Computed values

Ca3YZr2As6 [C2/m, no. 12]; DFT-r2SCAN; DOS at EF: 0.23 per eV per atom
Ba4Cu11Te8S2 [Pm, no. 6]; DFT-r2SCAN; DOS at EF: 0.21 per eV per atom
MnZn6 [R-3m, no. 166]; DFT-r2SCAN; DOS at EF: 0.26 per eV per atom
HfZr6Ti2 [P6/mmm]; DFT-r2SCAN; DOS at EF: 0.89 per eV per atom
Y2Ni3Al5 [Cmc21]; DFT-r2SCAN; DOS at EF: 0.45 per eV per atom
CeSi5 [Immm, no. 71]; DFT-r2SCAN; DOS at EF: 0.53 per eV per atom
In14SnSb [Amm2, no. 38]; DFT-r2SCAN; DOS at EF: 0.43 per eV per atom
EuNi2As2 [I4/mmm, no. 139]; DFT-r2SCAN; DOS at EF: 0.59 per eV per atom
Sn5AsSe4 [I4/m, no. 87]; r2SCAN+rVV10; DOS at EF: 0.30 per eV per atom
Sr2La4P3O2 [I4/mmm, no. 139]; r2SCAN+rVV10; DOS at EF: 0.19 per eV per atom
L10 Ni2FeGa [I4/mmm, no. 139]; DFT-r2SCAN; DOS at EF: 1.09 per eV per atom
CaSc2Cu3 [P4/mmm]; DFT-r2SCAN; DOS at EF: 0.67 per eV per atom
Ca3MgGa [Cmcm, no. 63]; DFT-r2SCAN; DOS at EF: 0.62 per eV per atom
Sc2ZrAs [Cmcm, no. 63]; DFT-r2SCAN; DOS at EF: 0.99 per eV per atom
Hf2Pd3In [Cmmm, no. 65]; DFT-r2SCAN; DOS at EF: 0.42 per eV per atom
ScTaB4 [P6/mmm, no. 191]; DFT-r2SCAN; DOS at EF: 0.13 per eV per atom